the study of adsorption in the RPA (on RPBE's orbitals and r2SCAN+rVV10's structures) run on cesium silver zirconium telluride Cs2Ag2ZrTe4 (C222), (010) surface plane, sites: 1 finished: ΔE_H* (RPA) = 1.58 eV
RPA, on RPBE's structures run on intermetallic Rh3Pd (P4/mmm), (001) surface plane finished: ΔE_H* (RPA) = -0.46 eV, CO adsorption energy E_ads calculated within the random-phase approximation (RPA) = -1.52 eV, E_ads(H) − E_ads(CO) (RPA) = 1.06 eV
RPA, on RPBE's structures run on palladium tin antimonide Pd6SnSb (P4/mmm), (101) surface plane, sites: 2 finished: ΔE_H* (RPA) = -0.53 eV, CO adsorption energy E_ads calculated within the random-phase approximation (RPA) = -1.28 eV, E_ads(H) − E_ads(CO) (RPA) = 0.75 eV
RPA, on RPBE's structures run on intermetallic PdAl3 (P21/m), (10-1) surface plane (remark: relaxed again into space group Cmcm) finished: ΔE_H* (RPA) = 0.07 eV, CO adsorption energy E_ads calculated within the random-phase approximation (RPA) = -0.19 eV, E_ads(H) − E_ads(CO) (RPA) = 0.27 eV